HfTi₃VN₅ (hafnium titanium vanadium nitride) (R3m, No. 160) by r2SCAN+rVV10 (remark: doubtful: a missing or small moment may come from starting with too little spin, or none) -> density of states N(E) averaged over approximately EF ± 0.4 eV 0.470 states/eV per atom